{"compound": "Ru5CoW2", "space_group": "I4/mmm, No. 139", "method": "r²SCAN", "electronic DOS in a window of about ±0.4 eV centered on the Fermi energy [states/eV per atom]": 0.837, "highest phonon frequency at q = 0 for the cell used in the calculation [1/cm]": 268.1}
{"compound": "Ga2InRu6Hf3", "space_group": "Immm, No. 71", "method": "PBEsol", "electronic DOS in a window of about ±0.4 eV centered on the Fermi energy [states/eV per atom]": 0.883, "Voigt–Reuss–Hill shear modulus [GPa]": 85.09, "Young's modulus E in the Hill approximation [GPa]": 225.1, "highest phonon frequency at q = 0 for the cell used in the calculation [1/cm]": 221.1, "HfRu2In–HfRu2Ga mixing energy (Fm-3m endmembers as reference) [meV atom⁻¹]": 6.970, "νH": 0.323}